Hf2ZrSnO8 in I-42m by PBE (remark: doubtful: the cell and its end members may not have kept one structure) => energy of mixing ΔE<sub>mix</sub> (reference states: HfZrO<sub>4</sub> and HfSnO<sub>4</sub>, both in space group P-4m2) -7.582 meV/atom